The band of the scissor of SiH2 bonded to Cl and Si (one mode per cell) at the reacting site before the step SiH2Cl* → SiH* + HCl(g) (at two bonded surface atoms (Si-SiH2Cl and Si-H)) on otherwise H-passivated (110) surface of Si (computational cell 1.3 nm² in area) was studied in rev-vdW-DF2 (remark: not checked against measurements), where its infrared intensity (per cell, field normal to the surface) equals 4.0 km/mol.
The band of the antisymmetric Si-H stretch of SiH3 bonded to O (one mode per cell) at the reacting site before the step O-H* + O-SiH3* → (O)2SiH2* + H2 (earlier: SiH3(NiPr2) binds at O-H and loses NiPr2 as HNiPr2) on a-SiO2 (4.1 OH/nm²) (computational cell 1.5 nm² in area) was studied in r²SCAN+rVV10 (remark: not checked against measurements; one small patch, and a learned potential made the glass), where its infrared intensity (per cell, field normal to the surface) equals 38 km/mol.